DFT results

MgPd5Ga2 (I4/mmm), on the lattice of MgPd5Cd2 by r2SCAN+rVV10 → density of states within about 0.2 eV of the Fermi level 0.367 states/eV per atom
Ca₃PdGa₃Sn₂ (P6̄2m) by mBEEF (remark: doubtful) → density of states within about 0.2 eV of the Fermi level 0.332 states/eV per atom
Co₄IrRhSi₂ (P4̄m2) by PBEsol → density of states within about 0.2 eV of the Fermi level 1.242 states/eV per atom, spin polarisation near the Fermi level -69.04 %, largest spin moment on one atom 1.472 μB
MgScIr₄ (F4̄3m), uniaxial [111] strain of +1%, laterally clamped by HSE06 → density of states within about 0.2 eV of the Fermi level 0.639 states/eV per atom, energy relative to the unstrained cell 1.954 meV/atom, uniaxial stress, positive in tension 3.740 GPa
Sc2Rh4ZnGe (R-3m) by LDA → density of states within about 0.2 eV of the Fermi level 0.157 states/eV per atom
RuNi₂Ga (P4/mmm) by HISS → density of states within about 0.2 eV of the Fermi level 0.172 states/eV per atom, spin polarisation near the Fermi level -5.78 %, largest spin moment on one atom 1.401 μB
Mg₆ZnGa₂ (P6̄2m) by WC → density of states within about 0.2 eV of the Fermi level 0.460 states/eV per atom
CdI2-type zirconium ditelluride, uniaxial [112̄0] strain of +2%, laterally clamped by HSE06+D3(BJ) → density of states within about 0.2 eV of the Fermi level 0.105 states/eV per atom